DFT results

Q: What does r2SCAN on HSE06 geometries give for a silicon vacancy defect adjacent to boron replacing germanium in zinc blende Si₀.₅Ge₀.₅ (an ordered alloy, charge 0, spin 1/2, about Cs symmetry, nucleus: Ge with 3 Si at 2.39 to 2.40 Å, with the most spin) (remark: the isotropic part lacks core polarization)?
A: The isotropic ⁷³Ge hyperfine coupling a is -141 MHz and the axial ⁷³Ge hyperfine coupling b (A∥ = a + 2b) is -20.1 MHz.